Calculated properties

* ZnCd4S2Se3 [R3m], -1% biaxial strain in the (0001) plane: r2SCAN volume 26 Å³/atom
* In₄SiGeS₂Te₄ [Amm2], at 0.5 GPa: PET-MAD-S 1.6 (machine-learned potential) volume 26 Å³/atom
* CuAuCdGeS₃Te [P1]: PET-OMat-S (machine-learned potential) volume 24 Å³/atom
* Rb3Bi3Te2SSe3 [Cm]: optB88-vdW volume 35 Å³/atom